{"compound": "Ti₄ZrMo₃C₄", "space_group": "R3m", "method": "r2SCAN+SOC", "density of states within about 0.4 eV of the Fermi level [states/eV per atom]": 0.798}
{"compound": "MgHfIrAl", "space_group": "F-43m", "method": "SCAN", "formation energy [eV/atom]": -0.79}
{"compound": "Ga₄N₂PAs", "space_group": "Pm", "method": "SG4", "volume [Å³/atom]": 16.0}
{"compound": "Al₂O₃", "space_group": "Cmc2₁", "system": "(001) biaxial strain, ε = +3%", "lab value": "unstrained Al2O3 (corundum, R-3c): density = 4 g/cm³ (ruby)", "method": "r2SCAN meta-GGA", "lattice constant a [Å]": 9.967, "lattice constant b [Å]": 5.675, "lattice constant c [Å]": 4.834, "density [g/cm³]": 2.477, "mean distance to the nearest neighbour [Å]": 1.739, "shortest distance from O to its first shell of neighbours [Å]": 1.701}
{"compound": "Sc2AlN3", "space_group": "C2/m", "method": "GGA-PBEsol", "bulk modulus [GPa]": 219}
{"compound": "Ga₃B₄P₇", "space_group": "I4̄m2", "method": "GGA-PBEsol", "elastic Debye temperature [K]": 658.6}
{"compound": "Sc₆CuP₂", "space_group": "P6̄2m", "method": "PET-OMat-S (machine-learned potential)", "remark": "without LO-TO splitting", "highest zone-center phonon [cm-1]": 285}
{"compound": "SnCdSeTe", "space_group": "Pmn2₁", "method": "rVV10", "remark": "without LO-TO splitting", "highest zone-center phonon [cm-1]": 117}
{"compound": "TiRhAs", "space_group": "F-43m", "system": "+1% uniaxial strain along [111]", "method": "PBEsol+SOC", "theoretical smallest direct gap [eV]": 1.663}
{"compound": "Hf4SnC2Se", "space_group": "P-6m2", "method": "r2SCAN meta-GGA", "remark": "doubtful", "resistivity from phonons at 300 K (along c) [μΩ cm]": 80.04}
{"compound": "Ba6InGaO10", "space_group": "I-42m", "system": "+3% biaxial strain in the (001) plane, other dimensions held", "method": "GGA-PBEsol", "lowest optical phonon at the zone centre (negative if imaginary) [cm⁻¹]": -81.14}
{"compound": "MgNbCuNi", "space_group": "F-43m", "system": "on the lattice of MgNbIrNi", "method": "DFT-LDA", "magnetic moment [μB/atom]": 0.00}
{"compound": "Ca4N2ClI", "space_group": "R-3m", "system": "+1.2% biaxial strain in the (11-20) plane", "method": "r2SCAN+D4", "energy relative to the unstrained cell [meV/atom]": 2.365, "mean in-plane stress, positive in tension [GPa]": 1.498}
{"compound": "Ti₂W₂N₃", "space_group": "I4/mmm", "method": "HSE06 hybrid DFT", "bulk modulus [GPa]": 345}
{"compound": "WRu₅Si₄", "space_group": "P4/mmm", "method": "GGA-PBEsol", "volume [Å³/atom]": 12.7}
{"compound": "YbCo₂", "space_group": "I4₁/amd", "method": "HISS", "magnetic moment [μB/atom]": 0.98}
{"compound": "K₂AgYI₆", "space_group": "R3", "method": "GGA-PBEsol", "remark": "without LO-TO splitting", "highest zone-center phonon [cm-1]": 156}
{"compound": "V₃Se₂", "space_group": "I4/mmm", "method": "rVV10", "bulk modulus [GPa]": 69}
{"compound": "SnHgS₂", "space_group": "P3̄m1", "method": "sX-LDA", "remark": "doubtful: the gap is so narrow that the bands may be crossed or inverted", "theoretical band gap [eV]": 0.05}
{"compound": "SrCuAgGeS₃Se", "space_group": "P1", "system": "P = 8 GPa", "method": "r2SCAN meta-GGA", "volume [Å³/atom]": 19.4}
{"compound": "C11b Ti₂Pd", "system": "(110) plane strained biaxially by +1.5%, remaining dimensions unchanged", "method": "r2SCAN meta-GGA", "density of states within about 0.2 eV of the Fermi level [states/eV per atom]": 0.613, "mean Fermi velocity [10⁵ m/s]": 4.283, "energy relative to the unstrained cell [meV/atom]": 7.307, "mean in-plane stress, positive in tension [GPa]": 4.690}
{"compound": "alpha-PbO2-type GeO₂", "system": "shear strain of +1.8% between the [001] and [010] directions", "lab value": "unstrained GeO2 (rutile, P42/mnm): optical gap = 5.35 eV (direct-allowed transition)", "method": "GGA-PBEsol", "theoretical band gap [eV]": 1.90}
{"compound": "Ga₄AlP₄As", "space_group": "Imm2", "method": "r2SCAN meta-GGA", "volume [Å³/atom]": 20.8}
{"compound": "MnFe₇N₂", "space_group": "I4/mmm", "method": "DFT-LDA", "remark": "not the ground state", "density of states within about 0.2 eV of the Fermi level [states/eV per atom]": 1.211, "spin polarisation near the Fermi level [%]": -29.31, "largest spin moment on one atom [μB]": 2.951}